First-principles data

amorphous 1:3:2 indium-gallium-zinc oxide, O atom (bonded to 1 In and 2 Ga; 2.84 Å from the defect) at an O vacancy (charge 0; the missing O was bonded to 1 In and 2 Ga; nearest metals Ga at 1.6 Å, Ga at 1.8 Å, In at 2.5 Å, Ga at 3.0 Å and Zn at 3.2 Å) | LAK on r2SCAN geometries (remark: such values missed their lab check; a learned potential made the glass) | electric quadrupole coupling constant C_Q of the O-17 nucleus: 4.19 MHz
dissociation of adsorbed N2H4 into 2 adsorbed NH2 on Mo(321) at a F precoverage of 10.8 nm⁻², slab cell with a surface area of 1.11 nm² | harmonic transition-state theory on r2SCAN+rVV10//rev-vdW-DF2 (remark: the same calculation in rev-vdW-DF2 missed its lab check on clean surfaces' barriers) | log10(k_rev/s⁻¹) at 300 °C, per site at unit coverages: -13.2
reaction AlCpCl* → Al(Cp)* + Cl* on Al/Cu-terminated θ-CuAl2(101) | optB88-vdW//rev-vdW-DF2 (remark: this method puts whole depositions too far uphill) | reaction energy relative to isolated adsorbed species, without coadsorbate interactions: 0.04 eV
reaction Al(CH3)2Cl* → Al(CH3)Cl* + CH3* on Al-terminated γ-TiAl(110) precovered with 8.8 Cl per nm², slab cell with a surface area of 1.37 nm² | optB88-vdW//rev-vdW-DF2 (remark: the same calculation in rev-vdW-DF2 missed its lab check on clean surfaces' barriers; the surface itself rearranges; the layer rearranges into a lower form than its reference; an adsorbed state may be short-lived; the layer has a lower arrangement that the search missed; the barrier may be far too high, as the path may not begin at the reactant's lowest pose; the saddle has no imaginary mode on a rigid slab; counts from the reactant's rearranged layer; the top may be too high, as its layer is in a higher form than the reactant's; the search may have missed a lower arrangement of the layer; may include a further rebuilding of the surface; the layer is metastable; the saddle is mainly another motion than the bond's breaking) | activation energy from the adsorbed reactant: 2.13 eV
ordered ZnSe0.25S0.75 (space group P-43m, no. 215), Rh substitutional on Zn, chemically ordered alloy | hybrid DFT (HSE06) | highest stable charge state: 1 e | lower limit of the stable charge states: -1 e
InGaZnO4 (amorphous, low density, 5.24 g/cm³), O atom (neighbours Ga at 1.83 Å (which has 5 O), Zn at 1.92 Å (4 O), In at 2.08 Å (3 O); 4.94 Å from the defect) at an O vacancy holding one H (charge 0; as H on metal; the missing O was bonded to 2 Ga and 1 Zn; nearest metals Zn at 1.8 Å, Ga at 2.0 Å, Ga at 2.8 Å, Ga at 3.7 Å and Ga at 4.0 Å) | DFT (r2SCAN) (remark: a learned potential made the glass; this form is never the stable one in HSE06) | N_s↑ − N_s↓ in the atom's PAW sphere: 0.008 electrons | on-site p spin magnetisation within the PAW radius: 0.063 electrons
uncoated θ-TaN(0001) whose outermost layer is Ta, ordered monolayer of the thiol C6H6S (R-SH → RS* + ½ H2, R = phenyl), packing density 3.36 molecules/nm², 1 per supercell | rev-vdW-DF2 (remark: this kind of calculation missed its lab check; such changes were mostly too negative; a ring has leant over, and binds through its carbons) | work function shift relative to the uncoated surface: -1.84 eV
additional N atom in a-Ru70Ta30, in one cell, at the most stable site, with nearby atoms Ta 2.05, Ta 2.09, Ru 2.10, Ta 2.13, Ru 2.14 Å away, without zero-point energy | PBEsol on rescaled r2SCAN geometries (remark: not checked against measurements; a learned potential made the glass) | solution energy E_sol at the lowest-energy site (per atom, referenced to N2 gas): -1.32 eV